antipolar o-Hf0.5Zr0.5O2 (Pbca) with 6.25% Y cation substitution compensated by 1.56% vacancies on the O sublattice, epitaxially strained to the (001) plane of the polar phase at +2% biaxial strain, in its own lowest-energy orientation, single Hf15Zr15Y2O63 SQS
functional: r2SCAN meta-GGA
remark: not checked against measurements
pseudocubic lattice parameter, shortest axis: 4.969 Å
intermediate edge length of the pseudocubic cell: 5.168 Å
largest pseudocubic lattice parameter: 5.384 Å

self-trapped-hole peroxide state (q = +2) in a-In-Ga-Zn-O with In:Ga:Zn = 1:2:1, within a few Å of an O site at EV, original bond distances 1.88 Å (Ga–O) and 1.95/2.00/2.08 Å (Zn–O)
functional: HSE06 (relaxed in HSE06)
remark: a learned potential made the glass; not checked against measurements, and a related check on crystals missed; one site in one model; includes a lasting rearrangement of the glass; a lower form of another sort isn't counted
effective correlation energy U: -1.30 eV

amorphous In2O3, O atom (neighbours In at 2.01 Å (which has 6 O), In at 2.08 Å (5 O), In at 2.10 Å (5 O); 2.43 Å from the defect) at interstitial H (charge -1; as H on metal; nearest metals In at 1.8 Å, In at 1.9 Å, In at 3.2 Å, In at 3.3 Å and In at 3.4 Å)
functional: HSE06 ΔSCF on r2SCAN geometries
remark: not checked against measurements; a learned potential made the glass; usually not the lowest form at this charge; includes a lasting rearrangement of the glass; without the cell's charged background, about 0.2 eV higher per unit of positive charge
ΔBE(O 1s) relative to the O mean in the defect-free film: -0.59 eV

the reaction SiF4* → SiF3* + F* on Si-terminated NiSi2(111)
functional: RPBE//rev-vdW-DF2
barrier height from the adsorbed reactant to the transition state: 1.26 eV
Ea,app (from the gas-phase reactant): 1.34 eV

monoclinic HfO2 (P21/c), S on O's site, on the O site with 3 Hf neighbours at a mean 2.08 Å, net spin 0 μB at charge +8 and 1 μB at charge +7
functional: HISS
remark: it has rearranged away from the named sites; the same atoms are lower as another defect; one charge is never the lowest (negative U); an unsure charge correction
offset ΔQ of the potential energy curve minima for charge states +8 and +7: 5.71 amu^½ Å
maximum displacement of any atom between the q = +8 and q = +7 geometries: 0.71 Å

gaseous Zr(MeCp)2Me(OMe), name: methoxo(methyl)bis(methylcyclopentadienyl)zirconium
functional: PBE0-D3(BJ)//ωB97X-D3(BJ)
remark: not checked against measurements; the ion is at best metastable
adiabatic electron affinity: -0.03 eV
vertical detachment energy (VDE) of the anion: 0.36 eV

monoclinic ZrO2 in P21/c symmetry with an Ce fraction of 12.5% on the cation sites, dopants occupying neighbouring cation planes in turn, the planes normal to c of the polar phase, variable-cell relaxation to zero stress, Zr28Ce4O64 supercell
functional: GGA-PBEsol
mean static dielectric constant at fixed strain: 22.3
smallest principal component of the clamped static dielectric tensor: 18.8
ε2^S (static, ε1^S ≤ ε2^S ≤ ε3^S, principal values): 23.1
largest principal static dielectric constant at fixed strain: 25.1

aqueous half-reaction [MoO3F(H2O)2]⁻ + H⁺ + e⁻ ⇌ [MoOF(OH)3]⁻ + H2O
functional: PBE0-D3(BJ)/SMD//B3LYP-D4 with 12 explicit outer waters
remark: the method's mean absolute error on like measurements is 0.19 V
standard reduction potential vs. SHE: 0.10 V

body-centered cubic tungsten, migration of the Ag_{W}–Vac_{W} pair, path: the lowest for long-range travel
functional: r2SCAN meta-GGA
remark: the same calculation in PBEsol missed its lab check
lowest eigenvalue of the saddle-point elastic dipole tensor relative to the orientation-averaged ground state (positive for lattice expansion): -3.5 eV
ΔP2 (ΔP1 ≤ ΔP2 ≤ ΔP3), principal values of the saddle-point elastic dipole minus the orientation-averaged ground-state dipole, positive = expansive: 3.1 eV
highest principal value of the activation elastic dipole tensor (saddle point minus orientation-averaged ground state, positive for expansion): 6.3 eV

Ru (P63/mmc), Sc on Ru's site
functional: PBEsol + defect scattering theory
Tr(Δρ0)/(3c) (c → 0): 5.54 μΩ cm per at.%

the reaction CH2CH* → C2H2* + H* on Pt(111)
functional: rev-vdW-DF2
remark: this method missed its lab check
barrier height from the adsorbed reactant to the transition state: 0.77 eV

single Bi atom on freestanding pristine monolayer MoS2 in the 1H phase
functional: rev-vdW-DF2 on r2SCAN+rVV10 geometries
remark: not checked against measurements; assumes that the spin changes freely
barrier to cross the sheet from its landing position: 7.18 eV

post-reactive complex for MoOF4 + AlH(CH3)2 → MoH(O)F3 + Al(CH3)2F (ligand exchange, gas phase), S = 0
functional: ωB97X-D3(BJ)
entropy difference ΔS vs. free reactants (298 K, 1 bar): -168.9 J/(mol K)
length of the additional Mo-C bond between the two reactants: 2.20 Å
Mayer bond order of the additional Mo–C bond between the two reactants: 0.97
length of the additional F-Al bond between the two reactants: 1.70 Å
Mayer bond order of the additional F–Al bond between the two reactants: 0.81
Hirshfeld charge of the first reactant fragment: -0.38 e

splitting of a free MoO2 molecule into neutral MoO and O fragments
functional: PBE0-D3(BJ)//ωB97X-D3(BJ)
remark: not checked against measurements
0 K bond dissociation energy: 6.16 eV

reaction 4 Zn(C2H5)2(g) + MoCl4(g) → Mo(s) + 4 Zn(C2H5)Cl(g) + 4 C2H4(g) + 2 H2(g)
functional: CCSD(T) with measured sublimation enthalpies
ΔH(298 K) of reaction: -1.59 eV

water attack on the SiN_x model cluster Si(NHSiH3)(OH)2-NHSiH3 in the aqueous phase with rupture of the Si–N bond, alt. to lowest path found, associative mechanism, pure H₂O, 3 additional explicit H₂O
functional: PBE0-D3(BJ)/SMD//B3LYP-D4
remark: this method missed its lab check; ωB97M-V's Si-N barriers are far below those from measured etch rates
Gibbs free energy of activation ΔG‡ at 25 °C for the greatest climb from the reactants or any previously reached minimum: 93.7 kJ mol⁻¹